First-principles data

With DD-PBE0 on HSE06 geometries, we obtain for the W_Hf–Ba_Hf pair in monoclinic HfO2 (charge -2, spin 1, about C1 symmetry, nucleus: Hf with 7 O at 2.04 to 2.24 Å, 3.35 Å from the atom with the most spin) (remark: hardly checked against measurements for such a metal; the isotropic part lacks core polarization) a Hf-177 isotropic HFCC of 9.04 MHz and a ¹⁷⁷Hf anisotropic hyperfine parameter b (A∥ = a + 2b) of 0.26 MHz.